compound & case & functional & remark & result \\
\hline
near-interface N vacancy complexed with 2 F atoms for Si$_{3}$N$_{4}$ on the polar faces of Al$_{0.25}$Ga$_{0.75}$N & 1.4 Å from interface 1 on the Al$_{0.25}$Ga$_{0.75}$N side, metal-face Al$_{0.25}$Ga$_{0.75}$N(0001) in contact with Si$_{3}$N$_{4}$ & DFT-HSE06 & one site in one model; not checked against measurements & binding energy (positive if bound) relative to 2 free F atoms (charge +1 before and after) 8.61 eV; binding energy (positive if bound) relative to 2 free F atoms (charge 0 before and after) 8.33 eV; binding energy (positive if bound) relative to 2 free F atoms (charge -1 before and after) 9.09 eV; binding energy (positive if bound) relative to 2 free F atoms (Fermi level at the VBM of Al0.25Ga0.75N) 7.32 eV; binding energy (positive if bound) relative to 2 free F atoms (Fermi level at mid-gap of Al0.25Ga0.75N) 8.61 eV; binding energy (positive if bound) relative to 2 free F atoms (Fermi level at the CBM of Al0.25Ga0.75N) 9.09 eV \\
O vacancy decorated with 2 F atoms in the interfacial region of amorphous Al$_{2}$O$_{3}$ on monolayer MoS$_{2}$ & a-Al$_{2}$O$_{3}$ side of interface 1, d = 1.5 Å & HISS & one site in one model; includes a wider rearrangement of the stack; a lower structure may be missing; not checked against measurements & binding energy (positive if bound) relative to 2 free F atoms (Fermi level at the VBM of monolayer MoS2) 6.35 eV; binding energy (positive if bound) relative to 2 free F atoms (Fermi level at mid-gap of monolayer MoS2) 8.49 eV; binding energy (positive if bound) relative to 2 free F atoms (Fermi level at the CBM of monolayer MoS2) 10.64 eV \\
an O vacancy with added 2 F near the interface of SiO2 on the polar faces of 4H-SiC (model 3) & 0.8 Å into the amorphous SiO2 from interface 1, the Si face, (0001), of 4H-SiC against SiO2 & HISS & one site in one model; not checked against measurements & binding energy (positive if bound) relative to 2 free F atoms (charge 0 before and after) 10.14 eV; binding energy (positive if bound) relative to 2 free F atoms (Fermi level at the VBM of 4H-SiC) 10.07 eV; binding energy (positive if bound) relative to 2 free F atoms (Fermi level at mid-gap of 4H-SiC) 10.14 eV; binding energy (positive if bound) relative to 2 free F atoms (Fermi level at the CBM of 4H-SiC) 10.14 eV \\
near-interface N vacancy complexed with 2 F atoms at HfO$_{2}$/GaN(0001) & 1.5 Å deep in GaN, interface 1, Ga-face (0001) GaN/HfO$_{2}$ & DFT-r2SCAN & one site in one model; the defect moves or rebonds away from this site; includes a wider rearrangement of the stack; not checked against measurements & binding energy (positive if bound) relative to 2 free F atoms (charge +1 before and after) 8.99 eV; binding energy (positive if bound) relative to 2 free F atoms (Fermi level at the VBM of GaN) 6.84 eV; binding energy (positive if bound) relative to 2 free F atoms (Fermi level at mid-gap of GaN) 8.99 eV; binding energy (positive if bound) relative to 2 free F atoms (Fermi level at the CBM of GaN) 8.99 eV \\
an N vacancy with added 2 F near the interface of Al2O3 on GaN(0001) & 0.9 Å into the GaN from interface 2, the N face, (000-1), of GaN against Al2O3 & HISS & one site in one model; includes a wider rearrangement of the stack; its depth differs with its charge; not checked against measurements & binding energy (positive if bound) relative to 2 free F atoms (charge +1 before and after) 9.21 eV; binding energy (positive if bound) relative to 2 free F atoms (Fermi level at mid-gap of GaN) 9.21 eV; binding energy (positive if bound) relative to 2 free F atoms (Fermi level at the CBM of GaN) 9.05 eV \\
an N vacancy with added 2 F near the interface of Al2SiO5 on GaN(0001) & 1.5 Å into the GaN from interface 1, the Ga face, (0001), of GaN against Al2SiO5 & DFT-HSE06 & one site in one model; not checked against measurements & binding energy (positive if bound) relative to 2 free F atoms (Fermi level at the CBM of GaN) 8.41 eV \\